First-principles data

Compound	Space group	Case	Functional	Calculated Eg [eV]
ThCd₃	#194	(0001)-oriented surface, film 9.8 angstroms in thickness	r²SCAN+SOC	0.00